fluorinated (1̄11) face of monoclinic-phase HfO₂ carrying 18.3 fluorine atoms per square nanometer, surface Hf atom (bonded to 4 F and O, and to N of the adsorbate; 0.1 Å above the adsorbate-free surface's top heavy atom) beside intact adsorbed Hf(NEtMe)4, 0.76 nm⁻² coverage by r2SCAN+rVV10 (remark: the surface is metastable, as it has a lower form; a bond of the surface opens) → Hf-F bond length (min) 1.90 Å, longest Hf–F bond length 2.17 Å, Hf–O bond length 2.09 Å, d(Hf–N_ads) 2.13 Å